Calculated properties

Formula  Space group  System  expt.  Theory  Remark  Result
orthorhombic Fe12Ga3Ge  Imm2, No. 44  -  -  PET-OMat-S (machine-learned potential)  -  atomic volume 12.1 Å3/atom
tetragonal AlZn  P4/mmm, No. 123  substitutional Cd on the Zn site (Cd(Zn)), 1 of 16 replaced  -  vdW-DF-C09  -  density of states within about 0.4 eV of the Fermi energy 0.328 states/eV per atom
tetragonal Al4Mo9Nb3  P-4m2, No. 115  neutral Mo-on-Al antisite (Mo(Al)) (next to 10 Mo and 2 Nb), periodic cell with 32 atoms  -  vdW-DF2  -  density of states within about 0.4 eV of the Fermi energy 0.566 states/eV per atom
rhombohedral MgSc4Se8Y  R3m, No. 160  neutral Se vacancy (V(Se)) (next to 4 Sc), periodic cell with 28 atoms  -  DFT (LDA)  -  density of states within about 0.4 eV of the Fermi energy 0.613 states/eV per atom
inverse Heusler CoFe2Ge  -  substitutional Ti on the Ge site (Ti(Ge)), 1 of 8 replaced  -  r²SCAN+rVV10  doubtful: it includes the strain energy of another functional's geometry  ΔE_sub -0.46 eV
TcCl3  C2/m  sheet, 3 layers  -  r²SCAN+D3(BJ)  -  density of states within about 0.2 eV of the Fermi energy 0.800 states/eV per atom
orthorhombic PtSi2(010) slab  Pnnm, No. 58  12.0 Å thick film  -  DFT-PBEsol  -  density of states within about 0.2 eV of the Fermi energy 0.436 states/eV per atom
MgHgSe2  Pmn21  I substituting for Se (next to 1 Hg and 3 Mg), 1 in 16  -  DFT-PBEsol  -  ΔE_sub 0.56 eV
KH3O2  P21/c  Cs substituting for K, 1 in 8  -  DFT-r2SCAN  -  ΔE_sub 0.28 eV
KYO2  P63/mmc  (11-20) surface, 3.4 Å film  -  DFT-HSE06  -  calculated minimum vertical band gap 3.696 eV
monoclinic C3N2Ti8(110) slab  C2/m, No. 12  5.1 Å thick film  -  GAM  doubtful: it includes the strain energy of another functional's geometry  surface energy σ 2.32 J/m²
tetragonal AgMn3N  P-4m2, No. 115  neutral N vacancy (V(N)), pure-element reservoirs, 30-atom supercell  -  DFT-HSE06  doubtful: it includes the strain energy of another functional's geometry  E_f 0.82 eV
monoclinic Au5Cu3In  Cm, No. 8  -  -  DFT-PBEsol  doubtful: the cell and its end members may not have kept one structure  enthalpy of mixing ΔH_mix from the C2/m end members Au8In and Cu8In -34.19 meV per atom
orthorhombic CoSiTa  Pnma, No. 62  substitutional Nb on the Ta site (Nb(Ta)), 1 of 8 replaced  -  DFT-PBEsol  -  ΔE_sub -0.06 eV
orthorhombic ordered PbTe0.5S0.5  Pmmm, No. 47  -  -  rev-vdW-DF2  -  E_form -0.50 eV per atom
orthorhombic IrO3Sr2(100) slab  Immm, No. 71  5.5 Å thick film  -  vdW-DF-cx  -  density of states within about 0.2 eV of the Fermi energy 0.599 states/eV per atom
orthorhombic Cu2MgO3  Pmmn, No. 59  substitutional F on the O site (F(O)) (4-fold site), 1 of 24 replaced  -  SevenNet-0 (machine-learned potential)  -  ΔE_sub -0.98 eV
tetragonal ordered Mg0.25Zn0.75Pt  I4/mmm, No. 139  substitutional Sn on the Zn site (Sn(Zn)) (next to 4 Mg and 8 Pt), 1 of 15 replaced  -  MS-B86bl  doubtful  density of states within about 0.4 eV of the Fermi energy 0.234 states/eV per atom
avogadrite (KBF4)  Pnma  (100) surface, 13.0 Å film  -  MGGAC  -  ionization potential 8.81 eV
tetragonal BaPtTi(100) slab  P4/nmm, No. 129  11.3 Å thick film  -  DFT-r2SCAN  -  mean nearest-neighbour distance 2.807 Å; slab thickness d between the centres of the outermost atoms 9.918 Å; shortest interatomic distance 2.434 Å
rhombohedral BiCs3CuRb2Sb  R3m, No. 160  -  -  HLE17  -  electron effective mass 0.21 m_e
1T-vanadium(IV) sulfide  P-3m1, No. 164  -  -  DFT (LDA)  -  density of states within about 0.4 eV of the Fermi energy 0.679 states/eV per atom; largest on-site spin moment 0.000 μ_B
tetragonal Nb2SbTi  P4_2/mmc, No. 131  substitutional Pb on the Sb site (Pb(Sb)), 1 of 8 replaced  -  DFT-PBEsol  -  ΔE_sub 1.48 eV
tetragonal C2NNbTi2  I4mm, No. 107  neutral Ti vacancy (V(Ti)) (next to 2 C and 4 N), periodic cell with 30 atoms  -  DFT-PBEsol  -  density of states within about 0.4 eV of the Fermi energy 0.275 states/eV per atom
orthorhombic As2HfNi(001) slab  Pnma, No. 62  6.5 Å thick film  -  DFT (LDA)  -  density of states within about 0.2 eV of the Fermi energy 0.606 states/eV per atom
trigonal CuLi14MnO9  P3, No. 143  -  -  PET-OMat-S (machine-learned potential)  -  atomic volume 9.4 Å3/atom
YNi2SiP  I4mm  neutral Si vacancy, 25-atom cell, from the pure elements  -  DFT (LDA)  doubtful: it includes the strain energy of another functional's geometry  E_f 3.30 eV
Fe4Co4Ni5  I4/m  (100) surface, 8.9 Å film  -  DFT-r2SCAN  -  work function φ 4.23 eV
tetragonal CHfN4Zr4  I4mm, No. 107  substitutional Ti on the Zr site (Ti(Zr)) (site 3 of 4), 1 of 20 replaced  -  DFT-r2SCAN  -  density of states within about 0.4 eV of the Fermi energy 0.283 states/eV per atom
rhombohedral tetraaluminium tricarbide  -  substitutional W on the Al site (W(Al)) (4-fold site), 1 of 28 replaced  undoped Al4C3 (R-3m): band gap 2.0 eV (approximate value)  DFT (LDA)  -  calculated widest DOS gap near the Fermi level E_F 1.194 eV; calculated energy of the lowest unoccupied state relative to the highest occupied state 0.000 eV
tetragonal GeRh2Zn(110) slab  P4/mmm, No. 123  4.2 Å thick film  -  DFT (LDA)  -  work function φ 5.06 eV
tetragonal BiF2Sr2(101) slab  I4/mmm, No. 139  7.8 Å thick film  -  DFT-r2SCAN  -  density of states within about 0.2 eV of the Fermi energy 0.257 states/eV per atom